| formula | space group | system | theory | remark | result |
|---|---|---|---|---|---|
| GaN8Sc6Y | #25 | - | DFT-HSE06 | - | a-axis length 4.526 Å; b 4.536 Å; lattice constant c 9.016 Å |
| W | #223 | - | vdW-DF3-opt2 | - | density of states within about 0.4 eV of the Fermi energy 0.417 states/eV per atom |
| RbZn4P3 | R-3m | Te substituting for P (4-fold site), 1 in 12 | PBEsol+D3 | doubtful: it includes the strain energy of another functional's geometry | ΔE_sub 0.11 eV |
| Cl2CsF2K | #107 | - | HISS | - | calculated width of the largest electronic gap close to EF 5.410 eV; calculated energy gap between occupied and unoccupied states 5.410 eV |